Cd3SSe2 in P63mc, (10-10) surface, 3.7 Å film | HSE06 | ionization potential (IP) 6.12 eV